First-principles data

Compound; Space group; Theory; Result
RbTcH₂Br₈; C2/m; r²SCAN+rVV10; "net magnetization 0.070 T; degree of spin polarisation at the Fermi energy 72 %"
Y2Ni8P; Amm2; r2SCAN; "net magnetization 0.10 T; degree of spin polarisation at the Fermi energy -20 %"
KPb2UBr8; P2/m; r²SCAN+U; net magnetization 0.076 T
FeCo₄Ga₅; P4/mmm; r2SCAN; "net magnetization 0.003 T; degree of spin polarisation at the Fermi energy -2 %"
MgCrIn₅; P4/mmm; r2SCAN; "net magnetization 0.27 T; degree of spin polarisation at the Fermi energy -1 %"
K₂UPuS₄; P2/m; r²SCAN+rVV10; "net magnetization 0.43 T; degree of spin polarisation at the Fermi energy 100 %"
Sc₅Ga₂Al; I4/mcm; r2SCAN; "net magnetization 0.057 T; degree of spin polarisation at the Fermi energy 8 %"
Ni₂PtAu; P4/mmm; r2SCAN; "net magnetization 0.42 T; degree of spin polarisation at the Fermi energy -65 %"
Co₂Ni; P-3m1; r2SCAN; "net magnetization 1.57 T; degree of spin polarisation at the Fermi energy -68 %"
C₄₀H₂₈N₂NiO₆; P-1; r²SCAN+rVV10; net magnetization 0.032 T
Sc₁₀Bi₃Sb₃; P-62m; r2SCAN; "net magnetization 0.090 T; degree of spin polarisation at the Fermi energy 4 %"
Ni₈RuRh₂; C2/m; r2SCAN; "net magnetization 0.86 T; degree of spin polarisation at the Fermi energy -47 %"
SrMnFeC₂; I-4m2; r2SCAN; "net magnetization 0.18 T; degree of spin polarisation at the Fermi energy -12 %"
Ti₄Mn₃Ga; Pmmm; r2SCAN; "net magnetization 0.23 T; degree of spin polarisation at the Fermi energy -50 %"
PuI₂Cl₆; C2/c; r²SCAN+rVV10; net magnetization 0.15 T
ScAgGa; P-6m2; r2SCAN; "net magnetization 0.056 T; degree of spin polarisation at the Fermi energy 39 %"